{"compound": "an antiparallel bilayer of H-WTe2 on HfS2 in AbC AcA stacking", "system": "sites lettered from the bottom, anions in capitals, strained to a common lattice", "method": "LDA", "remark": "not checked against measurements; rough, as the gap is nearly or fully closed", "van der Waals gap (distance between facing atomic planes) [Å]": 3.006, "dipole potential step (upper vacuum relative to lower vacuum) [mV]": 490.3, "rigid-layer shear (C) mode frequency [cm⁻¹]": 18.2, "LB mode frequency (rigid-layer approximation) [cm⁻¹]": 31.9}
{"compound": "bilayer of GaSe-type GaInS2 (S-In-Ga-S from the bottom) on ZrS2 in AbC AccA stacking", "system": "stacking listed bottom to top, anions in uppercase, layers strained to a common in-plane lattice constant", "method": "optB86b-vdW", "remark": "not checked against measurements", "van der Waals gap (distance between facing atomic planes) [Å]": 2.973, "dipole potential step (upper vacuum relative to lower vacuum) [mV]": 386.4, "rigid-layer shear (C) mode frequency [cm⁻¹]": 17.1, "LB mode frequency (rigid-layer approximation) [cm⁻¹]": 35.1}
{"compound": "antiparallel bilayer of H-WTe2 on SnS2 in AbC AcA stacking", "system": "stacking listed bottom to top, anions in uppercase, layers strained to a common in-plane lattice constant", "method": "r2SCAN+rVV10", "remark": "not checked against measurements; rough, as the gap is nearly or fully closed", "van der Waals gap (distance between facing atomic planes) [Å]": 3.260, "dipole potential step (upper vacuum relative to lower vacuum) [mV]": 197.8, "rigid-layer shear (C) mode frequency [cm⁻¹]": 18.0, "LB mode frequency (rigid-layer approximation) [cm⁻¹]": 28.2, "interlayer electron transfer (bottom to top) [×10¹² cm⁻²]": -7.27}
{"compound": "bilayer of SnSSe (Se-Sn-S from the bottom) on SnSe2 in AbC AcB stacking", "system": "stacking listed bottom to top, anions in uppercase, layers strained to a common in-plane lattice constant", "method": "LDA", "remark": "not checked against measurements", "van der Waals gap (distance between facing atomic planes) [Å]": 2.754, "dipole potential step (upper vacuum relative to lower vacuum) [mV]": -268.2, "rigid-layer shear (C) mode frequency [cm⁻¹]": 22.1, "LB mode frequency (rigid-layer approximation) [cm⁻¹]": 32.4}
{"compound": "antiparallel bilayer of Sb2Te3 in AbCaB CbAcB stacking", "system": "stacking sequence read from the bottom up, capital letters denote anions", "method": "LDA", "remark": "not checked against measurements", "van der Waals gap (distance between facing atomic planes) [Å]": 2.732, "dipole potential step (upper vacuum relative to lower vacuum) [mV]": 61.6, "rigid-layer shear (C) mode frequency [cm⁻¹]": 15.4, "LB mode frequency (rigid-layer approximation) [cm⁻¹]": 25.4, "change in average atomic-site electrostatic potential from the bottom layer to the top layer [mV]": 59.0}